Computed values

crystal  symmetry  method  result
BiThO3F  P4/nmm, #129  DD-r2SCANH with spin-orbit coupling  calculated E_gap 4.45 eV
Be2MnO3  Cc, #9  r2SCAN+U  volume per atom 8.7 Å³/atom
Na4Fe2O5  P-1  DFT (r2SCAN)  density 3.02 g cm⁻³; ΔE vs. competing phases 64 meV/atom; E_coh per atom 4.18 eV/atom
MnCoIrSi  P2_1/m, #11  DFT (r2SCAN)  formation energy from the elements -0.53 eV/atom